Computed values

Q: What does r²SCAN+rVV10 give for the reaction O-H* + WOCl4 → O-WOCl3* + HCl on amorphous Al₂O₃ with 7.2 OH/nm² (in-plane cell area 1.11 nm²) (remark: one patch of a glass that a learned potential made; other bonds change too; the slab has a lower form)?
A: The Bader atomic charge of the O atom taking part in the reaction, at the transition state is -1.23 e, the Bader atomic charge of the H atom taking part in the reaction, at the transition state is 0.53 e, the Bader atomic charge of the W atom taking part in the reaction, at the transition state is 2.75 e and the Bader atomic charge of the Cl atom taking part in the reaction, at the transition state is -0.61 e.

Task: estimate the r²SCAN+rVV10 result for the reaction O-H* + HfCl4 → O-HfCl3* + HCl at a full inhibitor layer of dichlorodimethylsilane (bound by SiMe2Cl2 + H* → SiC2H6Cl* + HCl; 2.8 per nm²) on amorphous SiO2 with 4.1 OH per nm² (1.45 nm² cell) (remark: one patch of a glass that a learned potential made; the slab has a lower form).
Answer: Bader atomic charge of the O atom taking part in the reaction, at the transition state -1.50 e, Bader atomic charge of the H atom taking part in the reaction, at the transition state 0.48 e, Bader atomic charge of the Hf atom taking part in the reaction, at the transition state 2.50 e and Bader atomic charge of the Cl atom taking part in the reaction, at the transition state -0.49 e

Task: estimate the r²SCAN+rVV10 result for the etch step NF3(g) → 2 F (each on 1 Hf) + NF (on 1 O) (NF3 breaking its N-F bond) on bare a-HfO₂ (1.19 nm² slab cell) (remark: one patch of a glass that a learned potential made).
Answer: q_TS(O) of the reacting atom (Bader) -1.29 e, q_TS(Hf) of the reacting atom (Bader) 2.69 e, q_TS(N) of the reacting atom (Bader) 0.89 e and q_TS(F) of the reacting atom (Bader) -0.47 e